Calculated properties

## As (P2/m, No. 10)
r²SCAN, from the Fermi surface results
mean free-carrier plasma frequency ω_pl: 0.62 eV

## La2O2Cl (P4/nmm)
r²SCAN+rVV10, from the Fermi surface results
mean free-carrier plasma frequency ω_pl: 1.62 eV